* AlDyO3 in Pnma: DFT-PBEsol PBEsol band gap excluding f states (at the Hubbard-I valence) 5.7 eV